First-principles data

| compound | symmetry | system | method | remark | result |
|---|---|---|---|---|---|
| NbVP | Pnma | relaxed using the r2SCAN functional, b the shortest axis and c the longest | r²SCAN | - | ballistic conductance per unit area across the (111) plane 0.636 ×10¹⁵ S/m² |
| Mo2IrB2 | Pnnm | r2SCAN structure, axes c < a < b | HSE06 | - | ballistic conductance per unit area across the (001) plane 0.425 ×10¹⁵ S/m²; ballistic conductance per unit area across the (100) plane 0.401 ×10¹⁵ S/m²; ballistic conductance per unit area across the (010) plane 0.566 ×10¹⁵ S/m²; ballistic conductance per unit area across the (110) plane 0.496 ×10¹⁵ S/m²; ballistic conductance per unit area across the (101) plane 0.425 ×10¹⁵ S/m²; ballistic conductance per unit area across the (011) plane 0.451 ×10¹⁵ S/m² |
| ScRuSi | Pnma | - | TASK | not checked against measurements | ballistic conductance per unit area across the (111) plane 0.605 ×10¹⁵ S/m²; orientation-averaged ballistic conductance per unit area 0.549 ×10¹⁵ S/m² |
| YOsB2 | Pnma | r2SCAN structure, axes b < a < c | r²SCAN + spin-orbit coupling | - | ballistic conductance per unit area across the (111) plane 0.152 ×10¹⁵ S/m² |
| LuIrGe | Pnma | relaxed using the r2SCAN functional, b the shortest axis and c the longest | HSE06 | - | ballistic conductance per unit area across the (111) plane 0.155 ×10¹⁵ S/m² |
| YPdPb | P-62m | r2SCAN structure | PBEsol | - | ballistic conductance per unit area across the (0001) plane 0.434 ×10¹⁵ S/m²; ballistic conductance per unit area across the (10-10) plane 0.166 ×10¹⁵ S/m²; ballistic conductance per unit area across the (11-20) plane 0.163 ×10¹⁵ S/m²; ballistic conductance per unit area across the (10-11) plane 0.390 ×10¹⁵ S/m² |
| Au2Al | Pnma | relaxed using the r2SCAN functional, b the shortest axis and c the longest | r²SCAN + spin-orbit coupling | - | ballistic conductance per unit area across the (001) plane 0.373 ×10¹⁵ S/m²; ballistic conductance per unit area across the (100) plane 0.498 ×10¹⁵ S/m²; ballistic conductance per unit area across the (010) plane 0.572 ×10¹⁵ S/m²; ballistic conductance per unit area across the (110) plane 0.549 ×10¹⁵ S/m²; ballistic conductance per unit area across the (101) plane 0.457 ×10¹⁵ S/m²; ballistic conductance per unit area across the (011) plane 0.550 ×10¹⁵ S/m² |
| SrPtIn | Pnma | relaxed using the r2SCAN functional, b the shortest axis and c the longest | PBEsol | - | ballistic conductance per unit area across the (001) plane 0.321 ×10¹⁵ S/m²; ballistic conductance per unit area across the (100) plane 0.352 ×10¹⁵ S/m²; ballistic conductance per unit area across the (010) plane 0.504 ×10¹⁵ S/m²; ballistic conductance per unit area across the (110) plane 0.491 ×10¹⁵ S/m²; ballistic conductance per unit area across the (101) plane 0.337 ×10¹⁵ S/m²; ballistic conductance per unit area across the (011) plane 0.471 ×10¹⁵ S/m² |
| TlMo3Te3 | P63/m | geometry optimized at the r²SCAN level | PBEsol | without dispersion, so weakly bound layers or chains may lie too far apart; its Fermi surface is small, so slight doping could change this greatly | ballistic conductance per unit area across the (0001) plane 0.0957 ×10¹⁵ S/m²; ballistic conductance per unit area across the (10-10) plane 0.0109 ×10¹⁵ S/m²; ballistic conductance per unit area across the (11-20) plane 0.0111 ×10¹⁵ S/m²; ballistic conductance per unit area across the (10-11) plane 0.0840 ×10¹⁵ S/m² |
| ZrTi2H4 | Fd-3m | geometry optimized at the r²SCAN level | HSE06 | its Fermi surface is small, so slight doping could change this greatly; this method found a gap on its coarse mesh, which may be false | ballistic conductance per unit area across the (001) plane 0.0112 ×10¹⁵ S/m²; ballistic conductance per unit area across the (110) plane 0.0117 ×10¹⁵ S/m²; ballistic conductance per unit area across the (111) plane 0.0116 ×10¹⁵ S/m² |
| Zr5Rh2In4 | Pbam | r2SCAN cell and atomic positions, with b > a > c | r²SCAN + spin-orbit coupling | - | ballistic conductance per unit area across the (111) plane 0.331 ×10¹⁵ S/m² |
| NiRhAs | P4/nmm | geometry optimized at the r²SCAN level | r²SCAN + spin-orbit coupling | - | ballistic conductance per unit area across the (001) plane 0.217 ×10¹⁵ S/m²; ballistic conductance per unit area across the (100) plane 0.283 ×10¹⁵ S/m²; ballistic conductance per unit area across the (110) plane 0.256 ×10¹⁵ S/m²; ballistic conductance per unit area across the (101) plane 0.266 ×10¹⁵ S/m²; ballistic conductance per unit area across the (111) plane 0.254 ×10¹⁵ S/m² |
| fcc K | - | geometry optimized at the r²SCAN level | LAK | - | ballistic conductance per unit area across the (001) plane 0.327 ×10¹⁵ S/m²; ballistic conductance per unit area across the (110) plane 0.326 ×10¹⁵ S/m²; ballistic conductance per unit area across the (111) plane 0.326 ×10¹⁵ S/m² |
| CsHg2 | Imma | r2SCAN-relaxed structure, a < b < c | r²SCAN + spin-orbit coupling | - | ballistic conductance per unit area across the (001) plane 0.202 ×10¹⁵ S/m²; ballistic conductance per unit area across the (100) plane 0.260 ×10¹⁵ S/m²; ballistic conductance per unit area across the (010) plane 0.209 ×10¹⁵ S/m²; ballistic conductance per unit area across the (110) plane 0.246 ×10¹⁵ S/m²; ballistic conductance per unit area across the (101) plane 0.234 ×10¹⁵ S/m²; ballistic conductance per unit area across the (011) plane 0.204 ×10¹⁵ S/m² |
| BaCuP | P63/mmc | geometry optimized at the r²SCAN level | PBEsol | - | ballistic conductance per unit area across the (0001) plane 0.0718 ×10¹⁵ S/m²; ballistic conductance per unit area across the (10-10) plane 0.121 ×10¹⁵ S/m²; ballistic conductance per unit area across the (11-20) plane 0.121 ×10¹⁵ S/m²; ballistic conductance per unit area across the (10-11) plane 0.117 ×10¹⁵ S/m² |
| Ni2NbAl | Fm-3m | - | r²SCAN + spin-orbit coupling | not checked against measurements; the lattice has imaginary phonons at 295 K in one or more functionals | ballistic conductance per unit area across the (001) plane 0.565 ×10¹⁵ S/m²; ballistic conductance per unit area across the (110) plane 0.595 ×10¹⁵ S/m²; ballistic conductance per unit area across the (111) plane 0.620 ×10¹⁵ S/m²; orientation-averaged ballistic conductance per unit area 0.597 ×10¹⁵ S/m² |